Calculated properties

r²SCAN+rVV10 gives SrEuAu2Sb2 (P-3m1) a europium site moment of 6.88 Bohr magnetons.

r2SCAN predicts that CaYPdGa (Amm2) has a ρλ figure of merit along the worst transport axis of 18.1 ×10⁻¹⁶ Ω m².

HSE06 gives the radium iron tantalum oxide Ra2FeTaO6 (Fm-3m) a calculated bandgap energy of 3.21 eV.

HSE06 predicts that Ta2WSe2S4 (P3m1) has a calculated bandgap energy of 0.00 eV.

r²SCAN+rVV10 gives C10H22Cl2CuN2O8S2 (P-1) a Bader partial charge averaged over N sites of -1.08 e, a Bader partial charge averaged over H sites of 0.10 e, a Bader partial charge averaged over Cu sites of 0.92 e, a Bader partial charge averaged over C sites of 0.09 e, a Bader partial charge averaged over O sites of -1.06 e and a Bader partial charge averaged over S sites of 0.01 e.

r2SCAN gives the tantalum ruthenium boride Ta2RuB2 (P4/mbm) a calculated bandgap energy of 0.00 eV.

r²SCAN+rVV10 gives Li3TeSe3Cl (R3m) a Te 5s orbital occupancy per atom of 1.8, a barycentre of the filled part of the Te 5s band referenced to the valence band edge Ev of -11.46 eV, a Te 5p orbital occupancy per atom of 3.3, a Se 4p orbital occupancy per atom of 4.8, a barycentre of the filled part of the Se 4p band referenced to the valence band edge Ev of -1.43 eV and a Cl 3p orbital occupancy per atom of 5.8.

r2SCAN predicts that CrAsS (P213) has a Cr 3d orbital occupancy per atom of 4.8, a barycentre of the filled part of the Cr 3d band referenced to the valence band edge Ev of -1.73 eV, an As 4s orbital occupancy per atom of 1.7, a barycentre of the filled part of the As 4s band referenced to the valence band edge Ev of -10.08 eV, an As 4p orbital occupancy per atom of 3.5 and a barycentre of the filled part of the As 4p band referenced to the valence band edge Ev of -2.41 eV.